{"formula": "CoKO2", "sg": "Pna2_1", "xc": "r2SCAN+U", "ρ [g cm⁻³]": 3.54, "decomposition energy (negative if stable) [meV per atom]": 25, "observed": "CoKO2 (tetragonal, P4/nmm): density 3.65 g/cm³ (powder, directly measured, not X-ray density)"}
{"formula": "Ni4KS4", "sg": "I4/m", "xc": "DFT-r2SCAN", "E_form [eV per atom]": -0.60}
{"formula": "CrSbF8", "sg": "C2221", "xc": "r2SCAN+U", "E_form [eV per atom]": -2.67}
{"formula": "SbSF", "sg": "Pmc2_1", "xc": "DFT-HSE06", "calculated smallest direct gap [eV]": 2.63}
{"formula": "CrMnSr3N4", "sg": "C2", "xc": "r2SCAN+rVV10", "atomic volume [Å³ per atom]": 15.3}
{"formula": "NaBiPt2O6", "sg": "R-3", "xc": "a learned potential, on a structure that the potential relaxed and DFT didn't", "V_MLIP (MLIP-relaxed geometry, not DFT-relaxed) [Å³ per atom]": 13.72, "MLIP formation energy (MLIP-relaxed structure, no DFT relaxation) [eV per atom]": -0.895, "energy relative to competing phases from a machine-learning potential, on a geometry optimized with the potential but not with DFT [meV per atom]": 111}
{"formula": "Rb2ReBr6", "sg": "Fm-3m", "xc": "DFT-r2SCAN", "r²SCAN-calculated μ_0M_s [T]": 0.00}
{"formula": "strontium yttrate", "sg": "Cmcm", "xc": "r2SCAN+U", "magnetic moment [Bohr magnetons per atom]": 0.00}
{"formula": "VZr2NaF11", "sg": "C2/m", "case": "element: V", "xc": "PBEsol+U+V (U and V by linear response)", "PBEsol+U+V band gap [eV]": 4.86}
{"formula": "NaGeVSiO6", "sg": "C2", "xc": "r2SCAN+U", "largest local moment [μ_B]": 1.53, "magnetic polarization J [T]": 0.00, "min(E_non-FM) − E_FM [meV per magnetic atom]": -4}
{"formula": "thallium tetrachloroaurate", "sg": "C2/c", "xc": "r2SCAN+rVV10", "ρ [g cm⁻³]": 5.56, "decomposition energy (negative if stable) [meV per atom]": -43, "energy of cohesion [eV per atom]": 2.70}
{"formula": "Co5WP3", "sg": "Amm2", "xc": "DFT-r2SCAN", "r²SCAN-calculated μ_0M_s [T]": 0.43}
{"formula": "nickel cyanamide", "sg": "P6_3/mmc", "case": "element: Ni", "xc": "PBEsol+U+V", "average linear-response Hubbard U [eV]": 8.34, "average intersite interaction V with the ligands from linear-response theory [eV]": 1.08, "d character of the VBM (PBEsol+U+V) [%]": 7}
{"formula": "Na2PdF4", "sg": "P4/mmm", "xc": "DFT-HSE06", "calculated smallest direct gap [eV]": 2.90}
{"formula": "Mg4Bi3", "sg": "I-43d", "xc": "r2SCAN+rVV10", "magnetic moment [Bohr magnetons per atom]": 0.00}
{"formula": "MnNiOF2", "sg": "P-1", "xc": "r2SCAN+U", "E_form [eV per atom]": -2.13}